Calculated properties

r2SCAN meta-GGA gives the calcium gold antimonide Ca$_{3}$Au$_{8}$Sb in R3m a L* (CIELAB colour) of 80, a CIE a* of 3, a CIELAB b* (+ yellow, − blue) of 2 and a chroma C* of 4.

r2SCAN meta-GGA predicts that the palladium selenide Pd$_{2}$Se$_{3}$ in C2/m has a L* (CIELAB colour) of 82, a CIE a* of -1, a CIELAB b* (+ yellow, − blue) of 4 and a chroma C* of 4.

r2SCAN meta-GGA gives TiIrCuZn intermetallic in I$\bar{4}$m2 a L* (CIELAB colour) of 80, a CIE a* of -1, a CIELAB b* (+ yellow, − blue) of 5 and a chroma C* of 5.

r2SCAN meta-GGA predicts that Ca3Ni2Si7 in Cmmm has a L* (CIELAB colour) of 76, a CIE a* of 6, a CIELAB b* (+ yellow, − blue) of -1 and a chroma C* of 6.

r2SCAN meta-GGA predicts that TaNbWMn intermetallic in F$\bar{4}$3m has a L* (CIELAB colour) of 81, a CIE a* of -2, a CIELAB b* (+ yellow, − blue) of -3 and a chroma C* of 4.

r2SCAN meta-GGA predicts that the barium rhodium oxide Ba$_{4}$RhO in Cmcm has a L* (CIELAB colour) of 70, a CIE a* of -3, a CIELAB b* (+ yellow, − blue) of -1 and a chroma C* of 3.

r2SCAN meta-GGA gives Ti3Zn2Ga4 in C2/m a L* (CIELAB colour) of 72, a CIE a* of 1, a CIELAB b* (+ yellow, − blue) of 1 and a chroma C* of 2.

r2SCAN+rVV10 gives the lanthanum yttrium antimonide La$_{2}$YSb$_{3}$ in P$\bar{3}$m1 a L* (CIELAB colour) of 68, a CIE a* of 0.00, a CIELAB b* (+ yellow, − blue) of 0.00 and a chroma C* of 0.00.

r2SCAN meta-GGA gives Zr$_{3}$NiRh$_{2}$ intermetallic in Cmmm a L* (CIELAB colour) of 70, a CIE a* of 8, a CIELAB b* (+ yellow, − blue) of 2 and a chroma C* of 9.

r2SCAN meta-GGA predicts that Nb$_{3}$Mo$_{5}$ intermetallic in Im$\bar{3}$m has a L* (CIELAB colour) of 81, a CIE a* of -1, a CIELAB b* (+ yellow, − blue) of 0.00 and a chroma C* of 1.

r2SCAN meta-GGA gives CaRh3Sn2 in P6/mmm a L* (CIELAB colour) of 81, a CIE a* of 1, a CIELAB b* (+ yellow, − blue) of 13 and a chroma C* of 13.

r2SCAN meta-GGA gives Sr$_{2}$MgAg$_{3}$ intermetallic in Cm a L* (CIELAB colour) of 87, a CIE a* of -2, a CIELAB b* (+ yellow, − blue) of 3 and a chroma C* of 4.